Q: What does G₀W₀@HSE06 with spin-orbit coupling give for As₄Sb₂Sn₂Sr [P-3m1, #164] (start: HSE06)?
A: The margin of the class by G0W0 is 0.66 eV, the inversion energy by G0W0 (negative if inverted) is -0.66 eV and the lasting inversion energy by G0W0 is -0.66 eV.

Q: What does G₀W₀@HSE06 with spin-orbit coupling give for Pb₂Se₃SnSrTe [Pmmm, #47] (start: HSE06)?
A: The margin of the class by G0W0 is 0.34 eV, the inversion energy by G0W0 (negative if inverted) is -0.34 eV and the lasting inversion energy by G0W0 is -0.34 eV.

Q: What does G₀W₀@HSE06 with spin-orbit coupling give for bismuth antimonide [C2/m, #12] (start: HSE06)?
A: The margin of the class by G0W0 is 0.59 eV, the inversion energy by G0W0 (negative if inverted) is -0.59 eV and the lasting inversion energy by G0W0 is -0.59 eV.

Q: What does G₀W₀@HSE06 with spin-orbit coupling give for Ge₇LiTl [P-43m, #215] (start: HSE06)?
A: The margin of the class by G0W0 is 0.55 eV, the inversion energy by G0W0 (negative if inverted) is -1.07 eV and the lasting inversion energy by G0W0 is -0.55 eV.

Task: estimate the G₀W₀@HSE06 with spin-orbit coupling result for SnTe₃Tl₄ [I4/mcm, #140] (start: HSE06).
Answer: margin of the class by G0W0 0.58 eV and inversion energy by G0W0 (negative if inverted) 0.58 eV

Task: estimate the G₀W₀@HSE06 with spin-orbit coupling result for AuGaHg₂Te₄ [I-42m, #121] (start: HSE06).
Answer: margin of the class by G0W0 0.04 eV and inversion energy by G0W0 (negative if inverted) -0.13 eV

Q: What does G₀W₀@HSE06 with spin-orbit coupling give for thallium bismuth telluride [R-3m, #166] (start: HSE06)?
A: The margin of the class by G0W0 is 0.29 eV.

Task: estimate the G₀W₀@HSE06 with spin-orbit coupling result for BaSn₂ [P-3m1, #164] (start: HSE06).
Answer: margin of the class by G0W0 0.88 eV, inversion energy by G0W0 (negative if inverted) -1.52 eV and lasting inversion energy by G0W0 -0.88 eV

Q: What does G₀W₀@HSE06 with spin-orbit coupling give for Ge₄Sr [R-3m, #166] (start: HSE06)?
A: The margin of the class by G0W0 is 0.30 eV, the inversion energy by G0W0 (negative if inverted) is -0.30 eV and the lasting inversion energy by G0W0 is -0.30 eV.

Q: What does G₀W₀@HSE06 with spin-orbit coupling give for TaOsAs [F-43m] (start: HSE06)?
A: The margin of the class by G0W0 is 0.92 eV, the inversion energy by G0W0 (negative if inverted) is 0.92 eV and the lasting inversion energy by G0W0 is 0.92 eV.

Task: estimate the G₀W₀@HSE06 with spin-orbit coupling result for Ag₂CdO₄Pb [C2/m, #12] (start: HSE06).
Answer: margin of the class by G0W0 1.64 eV and inversion energy by G0W0 (negative if inverted) 1.64 eV

Q: What does G₀W₀@HSE06 with spin-orbit coupling give for CaSn₈ [R-3m, #166] (start: HSE06)?
A: The margin of the class by G0W0 is 0.08 eV and the inversion energy by G0W0 (negative if inverted) is 0.08 eV.

Q: What does G0W0's levels and their symmetry (from r²SCAN, with HSE06's spin-orbit coupling) give for In₄NaSb₃Sn [P-43m, #215] (start: r²SCAN)?
A: The margin of the class by G0W0 is 0.37 eV and the inversion energy by G0W0 (negative if inverted) is -0.37 eV.

Task: estimate the G₀W₀@HSE06 with spin-orbit coupling result for GaSbSn [P6₃mc, #186] (start: HSE06).
Answer: margin of the class by G0W0 0.38 eV, inversion energy by G0W0 (negative if inverted) -0.38 eV and lasting inversion energy by G0W0 -0.38 eV

Task: estimate the G₀W₀@HSE06 with spin-orbit coupling result for Hg₄PoTe₃ [P-43m, #215] (start: HSE06).
Answer: margin of the class by G0W0 1.01 eV, inversion energy by G0W0 (negative if inverted) -1.01 eV and lasting inversion energy by G0W0 -1.01 eV

Q: What does G₀W₀@HSE06 with spin-orbit coupling give for InNaSbSn [R-3m, #166] (start: HSE06)?
A: The margin of the class by G0W0 is 0.21 eV, the inversion energy by G0W0 (negative if inverted) is -0.21 eV and the lasting inversion energy by G0W0 is -0.21 eV.

Q: What does G₀W₀@HSE06 with spin-orbit coupling give for Pb₂PoS [R-3m, #166] (start: HSE06)?
A: The margin of the class by G0W0 is 0.33 eV, the inversion energy by G0W0 (negative if inverted) is -0.36 eV and the lasting inversion energy by G0W0 is -0.33 eV.

Q: What does G₀W₀@HSE06 with spin-orbit coupling give for BaBiIn₂Sb [R-3m, #166] (start: HSE06)?
A: The margin of the class by G0W0 is 0.85 eV, the inversion energy by G0W0 (negative if inverted) is -0.93 eV and the lasting inversion energy by G0W0 is -0.85 eV.

Task: estimate the G₀W₀@HSE06 with spin-orbit coupling result for AgGaSn₇ [P-43m, #215] (start: HSE06).
Answer: margin of the class by G0W0 0.63 eV, inversion energy by G0W0 (negative if inverted) -1.15 eV and lasting inversion energy by G0W0 -0.63 eV

Q: What does G₀W₀@HSE06 with spin-orbit coupling give for ordered Sn₀.₅Ge₀.₅ [P2₁/m, #11] (start: HSE06)?
A: The margin of the class by G0W0 is 0.64 eV, the inversion energy by G0W0 (negative if inverted) is -0.64 eV and the lasting inversion energy by G0W0 is -0.64 eV.

Task: estimate the G₀W₀@HSE06 with spin-orbit coupling result for As₂AuHgNaSr [Pmma, #51] (start: HSE06).
Answer: margin of the class by G0W0 0.50 eV, inversion energy by G0W0 (negative if inverted) -0.50 eV and lasting inversion energy by G0W0 -0.50 eV

Q: What does G₀W₀@HSE06 with spin-orbit coupling give for Bi₂Sb [R-3m, #166] (start: HSE06)?
A: The margin of the class by G0W0 is 0.05 eV, the inversion energy by G0W0 (negative if inverted) is -1.62 eV and the lasting inversion energy by G0W0 is -0.05 eV.

Task: estimate the G₀W₀@HSE06 with spin-orbit coupling result for BiInSn₂ [Pmmn, #59] (start: HSE06).
Answer: margin of the class by G0W0 0.42 eV, inversion energy by G0W0 (negative if inverted) -1.21 eV and lasting inversion energy by G0W0 -0.42 eV

Task: estimate the G₀W₀@HSE06 with spin-orbit coupling result for BaBi₂CdIn [R-3m, #166] (start: HSE06).
Answer: margin of the class by G0W0 0.41 eV, inversion energy by G0W0 (negative if inverted) -0.61 eV and lasting inversion energy by G0W0 -0.41 eV

Task: estimate the G₀W₀@HSE06 with spin-orbit coupling result for AuGaHf [Pnma, #62] (start: HSE06).
Answer: margin of the class by G0W0 1.35 eV, inversion energy by G0W0 (negative if inverted) -1.35 eV and lasting inversion energy by G0W0 -1.35 eV

Task: estimate the G₀W₀@HSE06 with spin-orbit coupling result for antimony arsenide [R-3m, #166] (start: HSE06).
Answer: margin of the class by G0W0 0.87 eV, inversion energy by G0W0 (negative if inverted) -0.87 eV and lasting inversion energy by G0W0 -0.87 eV

Q: What does G₀W₀@HSE06 with spin-orbit coupling give for CdInIr [C2/c, #15] (start: HSE06)?
A: The margin of the class by G0W0 is 0.25 eV, the inversion energy by G0W0 (negative if inverted) is 0.25 eV and the lasting inversion energy by G0W0 is 0.25 eV.

Q: What does G₀W₀@HSE06 with spin-orbit coupling give for NaCdInSb2 [P2/m] (start: HSE06)?
A: The margin of the class by G0W0 is 0.49 eV, the inversion energy by G0W0 (negative if inverted) is 0.49 eV and the lasting inversion energy by G0W0 is 0.49 eV.

Task: estimate the G₀W₀@HSE06 with spin-orbit coupling result for Sb₂Sn₃Te₆ [R-3m, #166] (start: HSE06).
Answer: margin of the class by G0W0 0.51 eV, inversion energy by G0W0 (negative if inverted) -0.51 eV and lasting inversion energy by G0W0 -0.51 eV

Q: What does G₀W₀@HSE06 with spin-orbit coupling give for AgAs₄Ge₂In [I-4, #82] (start: HSE06)?
A: The margin of the class by G0W0 is 0.04 eV and the inversion energy by G0W0 (negative if inverted) is -0.04 eV.

Q: What does G₀W₀@HSE06 with spin-orbit coupling give for AsGaMgPo [R3m, #160] (start: HSE06)?
A: The margin of the class by G0W0 is 0.51 eV.

Task: estimate the G0W0's levels and their symmetry (from r²SCAN, with HSE06's spin-orbit coupling) result for CaGePbSnTe₄ [Pmmm, #47] (start: r²SCAN).
Answer: margin of the class by G0W0 0.17 eV and inversion energy by G0W0 (negative if inverted) -0.17 eV